SrMnP (P4/nmm), neutral O interstitial, 24-atom cell by PBEsol → DOS within ~0.4 eV of EF 0.643 states/eV per atom, spin polarisation in the vicinity of the Fermi level -22.96 %, total spin magnetic moment of the cell 12.48 μ_B, highest spin magnetic moment among all atomic sites 1.621 μ_B
hexagonal AlCuGaTi6 (P-6) by r²SCAN → DOS within ~0.4 eV of EF 1.028 states/eV per atom, VRH shear modulus G 71.61 GPa, Young's modulus (Voigt–Reuss–Hill average) 181.5 GPa, ΔH_mix relative to Ti6CuGa2 (P-62m) and Ti6CuAl2 (P-62m) 0.268 meV per atom, Poisson's ratio (Voigt–Reuss–Hill average) 0.267, aggregate compressional wave velocity VP 6.652 km s⁻¹
monoclinic Pt7Sr3Zn2 (C2/m) by PBEsol → DOS within ~0.4 eV of EF 0.469 states/eV per atom
SrMoNiP2 (I-4m2), neutral Ni vacancy, 25-atom cell by r²SCAN → DOS within ~0.4 eV of EF 0.465 states/eV per atom
Cs2La2Bi2Se (I4/mmm) by r²SCAN → DOS within ~0.4 eV of EF 0.400 states/eV per atom
tetragonal AuPd9Sn2 (P4/mmm), point defect V(Pd)^{0} (site 2 of 4), 24 atoms per supercell by r²SCAN → DOS within ~0.4 eV of EF 0.718 states/eV per atom
TiMoSSe3 (P-6m2), Sb substituting for Ti, 1 in 6 by SG4 → DOS within ~0.4 eV of EF 0.316 states/eV per atom
Ta2RhAl3 (P63/mmc), Nb substituting for Ta, 1 in 12 by HSE06 → DOS within ~0.4 eV of EF 0.460 states/eV per atom
tetragonal CuRh5Ti4 (P4/mmm), point defect V(Cu)^{0}, 40 atoms per supercell by optB88-vdW → DOS within ~0.4 eV of EF 0.913 states/eV per atom
LaYTe2O2 (Aea2) by r²SCAN → DOS within ~0.4 eV of EF 0.187 states/eV per atom, ΔH_mix relative to LaTeO (Cmce) and YTeO (Cmce) 12.12 meV per atom
tetragonal AgGa9Y2 (P4/mmm) by r²SCAN → DOS within ~0.4 eV of EF 0.280 states/eV per atom
orthorhombic La3Ru (Pnma), point defect Os(Ru), 1/8 substitution by r²SCAN → DOS within ~0.4 eV of EF 1.067 states/eV per atom
monoclinic Cl2Nb3S16Te6W9 (Cm), large pair separation by HSE06+D3(BJ) → DOS within ~0.4 eV of EF 0.173 states/eV per atom
rhombohedral AuIr2Sc4 (R-3m), point defect Hf(Sc) (11-fold site), 1/16 substitution by PBEsol → DOS within ~0.4 eV of EF 0.567 states/eV per atom
V2CoRu (P4/mmm) by HSE06 → DOS within ~0.4 eV of EF 0.477 states/eV per atom, spin polarisation in the vicinity of the Fermi level 71.12 %, highest spin magnetic moment among all atomic sites 1.801 μ_B
rhombohedral La6O12Sn (R-3) by HSE03 → DOS within ~0.4 eV of EF 0.852 states/eV per atom